DFT results

Within r2SCAN+rVV10//rev-vdW-DF2, the reaction CH3CH* → CH3C* + H* on Rh(111) (remark: the same calculation in rev-vdW-DF2 missed its lab check; the slab's lower magnetic state isn't used) is found to have an activation barrier from the adsorbed reactant of 0.01 eV.
Within DFT-r2SCAN, H interstitial migration in tetragonal Ti₂N (dititanium nitride) (P4₂/mnm) (at the highest-energy saddle point for 3D diffusion, H coordinated by 4 Ti and 2 N) is found to have a Bader charge of H of -0.65 e and a Bader volume of H of 4.6 Å³.
Within PBEsol on rescaled r2SCAN geometries, an added hydrogen atom in amorphous Ta₄N₅ (in one cell, at the highest saddle of the easiest endless path, with nearby atoms N 1.25, N 1.36, Ta 2.06, Ta 2.40, Ta 2.59 Å away, without zero-point energy) (remark: not checked against measurements; for H in metallic glasses such barriers are mostly above the measured ones; a learned potential made the glass) is found to have an activation energy of permeation (per atom, from H2 gas) of 1.31 eV and an activation energy of diffusion of 1.70 eV.
A C atom (in C3H9Si; bonded to 3 H and Si; one of 3 alike) of reacted SiMe3Cl (split into C3H9Si (on O) and Cl (on Zr)) on OH-terminated m-ZrO₂(-111) (4.5 bridging OH nm⁻²) (adsorbed at an areal density of 0.75/nm²) was studied in HSE06 ΔSCF on r2SCAN+rVV10 geometries (remark: its lab check passed, but had no case like this; other products may be lower), where its core-level C 1s binding energy (from the vacuum level of the adsorbate-free surface, calibrated to one measured line) equals 289.16 eV.
Within ωB97M-V//r2SCAN+rVV10 with a CCSD(T) cluster correction, the etch step (*Si)2(*SiH)SiF + HF(g) + H2O(g) → (*Si)(*SiH)SiF2 + *SiH + H2O(g) (HF breaking the Si-Si back bond, with H2O as the proton's relay) on Si(100)-(2×1), with one H on each dimer atom (1.18 nm² cell) (remark: not checked against measurements) is found to have a co-adsorption energy of both molecules before reaction (negative if bound) of -0.80 eV, a reaction energy (from the separated reactants to the separated products) of -0.79 eV, a reaction energy (from the separated reactants to the adsorbed products, before desorption) of -1.14 eV and a desorption energy of the gaseous product of 0.36 eV.
the SbClBr⁺ + Br + 2e⁻ channel in electron ionization of gaseous SbClBr₂ was studied in B2GP-PLYP-D3(BJ)//ωB97X-D3(BJ) (remark: not checked against measurements), where its thermochemical threshold energy at 0 K equals 10.93 eV.
Within r2SCAN+rVV10, an unsupported 6-cation-layer Hf₀.₅Zr₀.₅O₂ (001) slab cleaved from the monoclinic P21/c phase (alternating planes of hafnium and zirconium, 1 by 2 cell, pristine surfaces) (remark: not checked against measurements) is found to have a spacing between cation layers 1 and 2 (counted from the surface, mean of both faces) of 2.622 Å, a spacing between cation layers 2 and 3 (counted from the surface, mean of both faces) of 2.627 Å and a spacing between cation layers 3 and 4 (counted from the surface, mean of both faces) of 2.627 Å.
Within DFT-PBEsol, a coherent epitaxial Mo film on Re(0001) (remark: the same calculation in r2SCAN+rVV10 missed its lab check on wetting) is found to have an energy per atom to add monolayer 1 from the unstrained bulk metal (negative if it wets) of 0.26 eV, an energy per atom to add monolayer 2 from the unstrained bulk metal of 0.34 eV, an energy per atom to add monolayer 3 from the unstrained bulk metal of 0.37 eV, a change in surface energy from the first monolayer, against the bulk metal of 0.63 J/m², a binding energy per atom of the first monolayer against free atoms (positive if bound) of 6.86 eV and an energy per atom to bury the first monolayer under the substrate's top layer of 0.29 eV.
the reaction Ir(acac)(CO)2* → Ir(CO)2* + acac* on Si-terminated IrSi(011) (axes b < a < c) (acac: acetylacetonate) was studied in r2SCAN+rVV10//rev-vdW-DF2 (remark: the same calculation in rev-vdW-DF2 missed its lab check), where its activation barrier from the adsorbed reactant equals 0.26 eV and its energy of the transition state relative to the gas-phase reactant equals -3.08 eV.
A Ga atom (neighbours O at 1.80, 1.83 and 1.90 Å; H at 1.64 Å; nearest metal Zn at 3.07 Å; 1.64 Å from the defect) at an O vacancy holding two H (charge +2; as one H on metal and a hydroxyl; the missing O was bonded to 2 Ga and 1 Zn; nearest metals Ga at 1.8 Å, Zn at 1.9 Å, Ga at 2.4 Å, In at 2.8 Å and Zn at 3.6 Å) in a-InGaZnO₄ cooled at a rate of 270 × 10¹² K/s was studied in HSE06 on r2SCAN geometries (remark: such values missed their lab check; a learned potential made the glass; includes a lasting rearrangement of the glass), where its quadrupole coupling C_Q of ⁷¹Ga equals -17.5 MHz and its field-gradient asymmetry η equals 0.12.
An O atom (bonded to 3 In and 1 Zn; 3.30 Å from the defect) at an O vacancy holding two H (charge 0; as two H on metals; the missing O was bonded to 3 In and 1 Ga; nearest metals In at 2.2 Å, In at 2.2 Å, In at 2.2 Å, Ga at 2.3 Å and In at 3.1 Å) in amorphous In-Ga-Zn-O (In:Ga:Zn = 4:1:1) was studied in DFT-r2SCAN (remark: such values missed their lab check; a learned potential made the glass), where its quadrupole coupling C_Q of ¹⁷O equals 2.53 MHz and its field-gradient asymmetry η equals 0.56.
gaseous Hf(OMe)4(PMe3) was studied in PBE0-D3(BJ), where its dipole moment equals 2.59 D, its HOMO energy equals -6.65 eV, its calculated HOMO-LUMO gap equals 6.33 eV, its zero-point energy equals 730.9 kJ/mol, its standard entropy at 298 K equals 702 J/(mol K) and its harmonic wavenumber of the strongest infrared band equals 1225 cm-1.